formula & space group & system & theory & density of states within about 0.4 eV of the Fermi level [states/eV per atom] \\
\hline
AgAuTe & C2/m, no. 12 & point defect S$_\text{Te}$, 25% S & DFT-PBEsol & 0.190 \\